transition-state theory on r2SCAN+rVV10 gives one H2O molecule on free-standing monolayer h-BN with a six-atom hole (one ring) whose 6 rim atoms each carry one H (remark: not checked against measurements; rough, by a factor of ten or more; no tunnelling) a log10 of the rate of crossing the barrier through the sheet in s⁻¹ (per opening, from the gas at 1 bar, 25 °C) of -8.4, a log10 of the prefactor for crossing the barrier through the sheet in s⁻¹ (per opening, from the gas at 1 bar, 25 °C) of 3.7, a log10 of the rate of crossing the barrier through the sheet in s⁻¹ (per opening, from the gas at 1 bar, 400 °C) of -0.8 and a log10 of the prefactor for crossing the barrier through the sheet in s⁻¹ (per opening, from the gas at 1 bar, 400 °C) of 4.6.

DFT-r2SCAN predicts that an added Li atom in a-ZnSnO₃ (charge state q = +1, lowest-energy site per supercell, averaged over supercells) (remark: a learned potential made the glass) has a Bader charge of Li of 0.91 e and a net spin moment of 0 μB.

DFT-r2SCAN predicts that the (111) intrinsic stacking fault in InAs (space group F4̄3m) (at an electron carrier density ne of 2×10^20 cm^-3) has an expansion normal to the fault of 0.017 Å.

DFT-PBEsol predicts that Sn-doped rutile TiO₂ (1 Sn replacing Ti in 8 formula units) (single-domain (110)-oriented film, pseudomorphic on RuO₂, Cm symmetry, axes of the ideal rutile cell with a ≤ b, at 0 K and constant strain) (remark: the same calculation in r2SCAN+rVV10 missed its lab check; a very soft mode makes the permittivity uncertain normal to the film; functionals disagree on whether it's polar; the cell is polar, so this may be a frozen ferroelectric's response; undoped rutile TiO2 comes out much too soft) has a mean static permittivity of 650, a static permittivity normal to the film of 354, a static permittivity along a of 540, a static permittivity along b of 540 and a static permittivity along c of 880.

PBEsol + non-self-consistent spin-orbit coupling on rescaled r2SCAN geometries gives a freestanding 0.78-nm-diameter nanowire oriented along the [100] direction of NbP (space group I4₁md) (10 atoms/cell, cell formula Nb₅P₅) a density of states at the Fermi level of 0.441 states/(eV atom).

LAK + Boltzmann transport with a constant mean free path predicts that ScAg₄ (space group I4/m) (r2SCAN-relaxed structure) (remark: the same calculation in r2SCAN missed its lab check; a component's sign depends on the scattering that is assumed) has an ordinary weak-field Hall coefficient at 295 K (negative if electron-like) (field along a) of 3.40 ×10⁻¹⁰ m³/C, an ordinary weak-field Hall coefficient at 295 K (negative if electron-like) (field along c) of 1.72 ×10⁻¹⁰ m³/C and an ordinary weak-field Hall coefficient at 295 K (negative if electron-like) (averaged over directions) of 2.84 ×10⁻¹⁰ m³/C.

rev-vdW-DF2 gives the dissociation of adsorbed CH₃C(CH₃)NC(CH₃)N into adsorbed CH₃C(CH₂)NC(CH₃)N and H on the Al/Ni-terminated NiAl(110) surface a C-H distance in the transition state (breaking bond) of 1.69 Å, a magnitude of the transition state's imaginary frequency (rigid slab) of 500 cm-1, a net Bader charge on the adsorbate in the transition state of -1.46 e and a zero-point correction to the forward barrier of -0.19 eV.

LC-ωPBE-D3(BJ)/SMD//B3LYP-D4 predicts that the water-induced splitting of the Si–N linkage of Si(NH₂)₂F-NHSiH₃ (a molecular model of silicon nitride) in aqueous media (3 additional explicit water molecules, pure water, associative mechanism) (remark: this method missed its lab check) has a Gibbs energy of the third intermediate relative to the separated reactants (adduct, 25 °C) of 21.9 kJ/mol, a Gibbs energy of the fourth intermediate relative to the separated reactants (adduct, 25 °C) of 1.7 kJ/mol and a Gibbs energy of the product complex relative to the separated reactants (25 °C) of -59.7 kJ/mol.

transition-state theory on PBE0-D3(BJ) predicts that the gas-phase reaction In(OiPr)3 + H2S → In(OiPr)2(SH) + iPrOH (remark: not checked against measurements; the reactants first form a complex; the barrier from the reactants' complex may be much higher) has a log10 of the rate per molecule in s⁻¹ under 100 Pa of the co-reactant (300 °C) of 6.6 and a log10 of the rate per molecule in s⁻¹ under 100 Pa of the co-reactant (400 °C) of 6.0.

ωB97M-V//ωB97X-D3(BJ) predicts that gaseous GeH3(SH) (name: (sulfanyl)germane) (remark: the ion is at best metastable) has a Ge 4p share of the extra electron's orbital in the relaxed anion of 39 %, a S 3p share of the extra electron's orbital in the relaxed anion of 30 %, a Ge 4s share of the extra electron's orbital in the relaxed anion of 16 %, a H 1s share of the extra electron's orbital in the relaxed anion of 12 % and a root-mean-square radius of the extra electron's orbital in the relaxed anion of 2.3 Å.

DFT-r2SCAN predicts that substitutional In on the Si site with added H near the SiO₂/Si(001) interface (depth in Si = 3.6 Å, relative to interface 1) (remark: one site in one model; shallow levels aren't counted) has a stable charge across the gap of Si of 0.00 e.

DD-PBE0 on HSE06 geometries gives Ni on Ga's site in wurtzite GaN (space group P63mc) (charge 0, spin 3/2, about C3v symmetry, nucleus: Ni with 4 N at 1.94 to 1.95 Å, part of the defect and with the most spin) (remark: not checked against measurements) a quadrupole coupling eQVzz/h of ⁶¹Ni of -0.43 MHz.

binary-encounter-Bethe (BEB) theory on Hartree-Fock orbitals with an ωB97M-V threshold predicts that gaseous InCl2(AsH3) (name: (arsine)dichloroindium) (remark: not checked against measurements) has a total electron-impact ionization cross section at 10 eV of 0.267 Å², a total electron-impact ionization cross section at 12 eV of 0.690 Å², a total electron-impact ionization cross section at 15 eV of 2.76 Å², a total electron-impact ionization cross section at 20 eV of 6.57 Å², a total electron-impact ionization cross section at 30 eV of 11.1 Å² and a total electron-impact ionization cross section at 50 eV of 14.6 Å².

DFT-r2SCAN gives an O atom (neighbours Ga at 1.83 Å (which has 4 O), Zn at 1.95 Å (4 O), In at 2.06 Å (5 O); 2.53 Å from the defect) at an O vacancy (charge 0; the missing O was bonded to 1 In and 2 Zn; nearest metals Zn at 1.9 Å, In at 1.9 Å, Zn at 2.3 Å, Ga at 2.8 Å and Ga at 3.0 Å) in amorphous InGaZnO₄ (remark: such values missed their lab check; a learned potential made the glass) a quadrupole coupling C_Q of ¹⁷O of 5.65 MHz and a field-gradient asymmetry η of 0.39.

scalar-relativistic Hartree-Fock predicts that a pair of neutral Ga and Cd atoms in vacuum (unrestricted formalism, lowest electronic state obtained) (remark: unlike r2SCAN's) has a net number of unpaired spins (1.5 Å apart) of 3, a net number of unpaired spins (1.6 Å apart) of 3 and a net number of unpaired spins (1.8 Å apart) of 3.

r2SCAN-D4//ωB97X-D3(BJ) predicts that GaCl₂(NH₃)⁺ formation from gas-phase GaCl₃(NH₃) (e⁻ + GaCl₃(NH₃) → GaCl₂(NH₃)⁺ + Cl + 2e⁻) (remark: not checked against measurements) has a thermochemical threshold energy at 0 K of 11.17 eV.

DFT-r2SCAN gives In migration by the interstitial mechanism in rutile SnO2 (space group P42/mnm) (path: the lowest for long-range travel along one line, charge +3) (remark: not checked against measurements) a migration barrier of 0.38 eV.

rev-vdW-DF2 gives the reaction Ti(CH3)* → Ti* + CH3* on Si-terminated C54-TiSi2(111) (remark: this method puts whole depositions too far uphill) a reaction energy (each species adsorbed separately) of 0.14 eV.

optB88-vdW//rev-vdW-DF2 predicts that CH₃CHCH₂ adsorbed on the Ru(101̄5) surface (remark: the same calculation in rev-vdW-DF2 missed its lab check) has an adsorption energy (negative if bound) of -1.75 eV and a formation energy (against CH4(g) and H2(g)) of 1.05 eV.

B2GP-PLYP-D3(BJ)//ωB97X-D3(BJ) predicts that the gas-phase dissociative electron attachment e⁻ + SiH3(dmae) → SiH3 + dmae⁻ (dmae: 2-dimethylaminoethoxo) (remark: not checked against measurements) has a thermochemical threshold energy at 0 K of 2.97 eV.

r2SCAN+rVV10 gives one CH4 molecule in hydrogenated amorphous silicon nitride (SiN:H) with 20% H (modelled as Si44N62H26) (at one cell's lowest site, centred 2.09 Å from the nearest atom of the undisturbed glass, closest contact H to H 1.94 Å, at rest) (remark: the glass is a bond-switching model) a harmonic wavenumber of the guest with the glass held still (highest mode) of 3170 cm-1, a harmonic wavenumber of the guest with the glass held still (2nd highest mode) of 3150 cm-1, a harmonic wavenumber of the guest with the glass held still (3rd highest mode) of 3140 cm-1, a harmonic wavenumber of the guest with the glass held still (4th highest mode) of 3010 cm-1, a harmonic wavenumber of the guest with the glass held still (5th highest mode) of 1550 cm-1 and a harmonic wavenumber of the guest with the glass held still (6th highest mode) of 1540 cm-1.

DFT-HSE06 predicts that Al_Ga + H near the interface of amorphous HfO₂ on amorphous InGaZnO₄ (6.4 Å from interface 1 on the amorphous InGaZnO₄ side) (remark: one site in one model; not checked against measurements) has a passivation reaction energy (negative if exothermic) exchanging atoms with H2 molecules (Fermi level at mid-gap of amorphous InGaZnO4) of -1.82 eV.

r2SCAN+rVV10 gives a gain peak (mostly the Si-H stretch of SiH3 bonded to N; the higher in wavenumber of 2 such) in the infrared difference spectrum (after less before, reacting groups only, field normal to the surface, 20 cm-1 line width) of the step N-H* + SiH3(NiPr2) → N-SiH3* + HNiPr2 on β-Si₃N₄(0001) functionalized with NH₂ at 6.0/nm² and NH at 6.0/nm² (cell covering 1.5 square nanometres) (remark: such values missed their lab check in r2SCAN+rVV10; the product may have lower forms) a harmonic wavenumber of 2206 cm-1.

DFT-PBEsol gives the band of the O-H stretch of OH bonded to two Al (the lower in wavenumber of 2 such; one mode per cell) at the reacting site before the step O-H* + SiH2Cl2 → O-SiH2Cl* + HCl on surface-hydroxylated α-Al₂O₃(0001) with bridge-bonded OH at an areal density of 15.3 nm⁻² (cell covering 1.4 square nanometres) a mean length of the stretching bonds of 0.973 Å.